Simulation summary

According to HSE06 ΔSCF on r2SCAN+rVV10 geometries, an I atom (bonded to Hf) of intact adsorbed HfI4 on clean monoclinic HfO2(-111) slab (adsorption density 0.76 nm⁻²) (remark: its lab check passed, but had no case like this) has an I 3d5/2 core ionization energy (relative to the vacuum level of the surface with no adsorbate, calibrated using one experimental peak) of 624.13 eV.
At the r2SCAN+rVV10//rev-vdW-DF2 level, cleavage of AlH3Cl* into AlH2Cl* + H* on a D0₂₃ ZrAl3(110) slab terminated by Al (remark: this method puts whole depositions too far uphill) shows an energy of reaction with all species adsorbed separately of -0.34 eV.